First-principles data

compound  case  functional  remark  result
an O vacancy with added H near the interface of HfO2 on Si(001)  1.1 Å into the amorphous HfO2 from interface 1, the upper (001) face of Si against HfO2  HISS  one site in one model; not checked against measurements  passivation reaction energy ΔEr (products minus reactants, H2 molecules as the atom reservoir, EF at mid-gap of Si) -0.39 eV
•N≡Si2Ga dangling bond with an added H, near the interface of Si3N4 on polar-face Al0.25Ga0.75N  1.3 Å on the a-Si3N4 side of interface 1, Al0.25Ga0.75N(0001) metal face  HISS  one site in one model; a lower structure may be missing; not checked against measurements  passivation energy ΔE_pass w.r.t. molecular H2 at EF − E_VBM = Eg/2 in Al0.25Ga0.75N (< 0 if exothermic) -1.68 eV
a Si vacancy with added 4 H near the interface of SiO2 on Si(001) (model 2)  2.7 Å into the Si from interface 1  HISS  one site in one model; includes a wider rearrangement of the stack; not checked against measurements  passivation reaction energy ΔEr (products minus reactants, H2 molecules as the atom reservoir, EF at mid-gap of Si) -2.27 eV
Si-site P complexed with H in the vicinity of the Si(001)–HfSiO4 interface  depth 3.2 Å in the Si, upper (001) face against HfSiO4, interface 1  r2SCAN meta-GGA  one site in one model; not checked against measurements  passivation reaction energy ΔEr (products minus reactants, H2 molecules as the atom reservoir, EF at mid-gap of Si) 0.47 eV
Al on Si's site with added H near the interface of nitrided SiO2 on 4H-SiC(11-20)  2.1 Å on the 4H-SiC side of interface 1  HSE06 hybrid DFT  one site in one model; its depth differs with its charge; not checked against measurements  passivation energy E_pass vs. H2 molecules at EF = Ev + Eg/2 of 4H-SiC (exothermic if negative) -0.73 eV
N vacancy plus H close to the interface between Si3N4 and a polar face of GaN  1.4 Å deep in a-Si3N4 on N-face GaN (000-1), interface 2  HSE06 hybrid DFT  one site in one model; the passivant doesn't stay bonded at the defect; its depth differs with its charge; not checked against measurements  passivation energy ΔE_pass w.r.t. molecular H2 at EF − E_VBM = Eg/2 in GaN (< 0 if exothermic) -1.88 eV
an O vacancy with added 2 H near the interface of SiO2 on relaxed Si0.5Ge0.5(001)  0.0 Å into the amorphous SiO2 from interface 1  HSE06 hybrid DFT  one site in one model; not checked against measurements  passivation energy ΔE_pass w.r.t. molecular H2 at EF − E_VBM = Eg/2 in Si0.5Ge0.5 (< 0 if exothermic) 0.05 eV
a Si vacancy with added H near the interface of amorphous SiO2 on amorphous InGaZnO4  1.8 Å into the amorphous SiO2 from interface 1  r2SCAN meta-GGA  one site in one model; includes a wider rearrangement of the stack; not checked against measurements  defect passivation energy, H2 molecule reference, mid-gap Fermi level of amorphous InGaZnO4 (negative = energy released) -2.86 eV
V_O–H complex near the interface of Al2O3 with As-terminated In0.5Ga0.5As(001)  2.8 Å inside the amorphous Al2O3 layer from interface 1, the top As-terminated (001) In0.5Ga0.5As face  HSE06 hybrid DFT  one site in one model; not checked against measurements  passivation energy ΔE_pass w.r.t. molecular H2 at EF − E_VBM = Eg/2 in In0.5Ga0.5As (< 0 if exothermic) -0.23 eV
an O vacancy with added 2 H near the interface of Hf0.5Zr0.5O2/SiO2 on Si(001)  0.1 Å into the amorphous SiO2 from interface 2, the first interface of SiO2 with Hf0.5Zr0.5O2  r2SCAN meta-GGA  one site in one model; not checked against measurements  passivation reaction energy ΔEr (products minus reactants, H2 molecules as the atom reservoir, EF at mid-gap of Si) -0.89 eV
W on Ga's site with added H near the interface of amorphous Al2O3 on β-Ga2O3(-201)  7.0 Å into the β-Ga2O3 from interface 1  r2SCAN meta-GGA  one site in one model; the passivant doesn't stay bonded at the defect; not checked against measurements  passivation reaction energy (negative if exothermic) exchanging atoms with H2 molecules (Fermi level at mid-gap of β-Ga2O3) 0.18 eV
V_O carrying 2 extra H atoms near the Al2O3/GaN(0001) heterointerface  0.8 Å deep in a-Al2O3 on Ga-face GaN (0001), interface 1  r2SCAN meta-GGA  one site in one model; a lower structure may be missing; not checked against measurements  passivation energy ΔE_pass w.r.t. molecular H2 at EF − E_VBM = Eg/2 in GaN (< 0 if exothermic) -0.57 eV
C on O's site with added H near the interface of amorphous Al2O3 on bixbyite In2O3(001)  2.5 Å into the bixbyite In2O3 from interface 1  HISS  one site in one model; the defect moves or rebonds away from this site; an unsure charge correction; the passivant doesn't stay bonded at the defect; includes a wider rearrangement of the stack; its depth differs with its charge; not checked against measurements  defect passivation energy for atom exchange with H2 molecules at a mid-gap Fermi level in bixbyite-type In2O3 (negative when exothermic) -2.60 eV
C on Ga's site with added H near the interface of SiO2 on the polar faces of GaN  interface 1 (SiO2 on Ga-polar GaN(0001)), 3.7 Å into the GaN  r2SCAN meta-GGA  one site in one model; the passivant doesn't stay bonded at the defect; not checked against measurements  passivation energy ΔE_pass w.r.t. molecular H2 at EF − E_VBM = Eg/2 in GaN (< 0 if exothermic) -0.66 eV
Si-site Pt complexed with H in the vicinity of the Si(001)–Si3N4 interface  3.9 Å on the silicon side of interface no. 1  r2SCAN meta-GGA  one site in one model; not checked against measurements  passivation reaction energy ΔEr (products minus reactants, H2 molecules as the atom reservoir, EF at mid-gap of Si) 0.25 eV
O vacancy with added H near the amorphous HfO2/amorphous In2O3 interface  0.6 angstroms inside the In2O3 (amorphous) from interface 1  HSE06 hybrid DFT  one site in one model; includes a wider rearrangement of the stack; a lower structure may be missing; the passivant doesn't stay bonded at the defect; its depth differs with its charge; not checked against measurements  defect passivation energy, H2 molecule reference, mid-gap Fermi level of amorphous In2O3 (negative = energy released) -2.13 eV
C_O with added H near the a-Al2O3/a-InGa3Zn2O8 interface  1.0 angstroms inside the InGa3Zn2O8 (amorphous) from interface 1  HSE06 hybrid DFT  one site in one model; includes a wider rearrangement of the stack; an unsure charge correction; the passivant doesn't stay bonded at the defect; its depth differs with its charge; not checked against measurements  defect passivation energy, H2 molecule reference, mid-gap Fermi level of amorphous InGa3Zn2O8 (negative = energy released) -2.01 eV
O vacancy with added H near the amorphous Al2O3/amorphous SiO2 interface  0.5 angstroms inside the SiO2 (amorphous) from interface 1  HSE06 hybrid DFT  one site in one model; an unsure charge correction; not checked against measurements  defect passivation energy, H2 molecule reference, mid-gap Fermi level of amorphous Al2O3 (negative = energy released) -1.11 eV
an O vacancy with added 2 H near the interface of monoclinic HfO2(001) on amorphous SiO2  5.9 Å into the monoclinic HfO2 from interface 1  HISS  one site in one model; its depth differs with its charge; not checked against measurements  passivation reaction energy (negative if exothermic) exchanging atoms with H2 molecules (Fermi level at mid-gap of monoclinic HfO2) -1.77 eV
O vacancy with added H near the amorphous ZrO2/amorphous Al2O3 interface  0.1 angstroms inside the Al2O3 (amorphous) from interface 1  HISS  one site in one model; the defect moves or rebonds away from this site; a lower structure may be missing; the passivant doesn't stay bonded at the defect; includes a wider rearrangement of the stack; not checked against measurements  defect passivation energy, H2 molecule reference, mid-gap Fermi level of amorphous ZrO2 (negative = energy released) -0.53 eV
O vacancy with added H near the interface of SiO2 on Si0.75Ge0.25(001) strained to Si  0.4 angstroms inside the SiO2 (amorphous) from interface 1  HISS  one site in one model; its depth differs with its charge; not checked against measurements  passivation energy ΔE_pass w.r.t. molecular H2 at EF − E_VBM = Eg/2 in Si0.75Ge0.25 (< 0 if exothermic) 0.77 eV